With DFT (r2SCAN), we obtain for nickel trialuminide (space group C2/m) a density of states within about 0.2 eV of the Fermi level of 0.444 states/eV per atom and a mean Fermi velocity of 6.758 10⁵ m/s. With WC, we obtain for pyrite-type palladium diselenide (001) (12.4 Å slab) (remark: doubtful: it includes the strain energy of another functional's geometry) a surface energy of 0.37 J/m2. Calculations on SnGe4Si (010) (space group Imm2) (hydrogen-terminated film, 4.1 Å thick) with DFT (PBE) yield an ionization energy of 4.71 eV. Calculations on Ga3SbS4 (100) (space group I4/mmm) (5.5 Å slab) with DFT (LDA) (remark: doubtful: it includes the strain energy of another functional's geometry) yield a surface energy of 0.32 J/m2.